Pb2MgSSe2 (Imm2), +0.75% uniaxial strain along [100] | r²SCAN | unit cell dimension a 4.122 Å | b 5.953 Å | c-axis lattice parameter 12.56 Å | density 6.771 g/cc | avg. NN distance rNN 2.841 Å | shortest S–X distance (X in the first shell) 2.660 Å
rhombohedral AuAlS2 (No. 166), (0001) in-plane biaxial strain of +1% | r²SCAN | unit cell dimension a 3.572 Å | c-axis lattice parameter 21.35 Å | density 6.083 g/cc | avg. NN distance rNN 2.327 Å | shortest Al–X distance (X in the first shell) 2.417 Å | longest Al–X distance (X = first-shell neighbor) 2.417 Å
AuInSn2 (P4mm) | r²SCAN | unit cell dimension a 3.452 Å | c-axis lattice parameter 8.012 Å | density 9.552 g/cc | avg. NN distance rNN 3.062 Å
rhombohedral As2SSe2 (No. 166) | HSE06+D3 | unit cell dimension a 3.689 Å | c-axis lattice parameter 27.84 Å | density 5.162 g/cc | avg. NN distance rNN 2.601 Å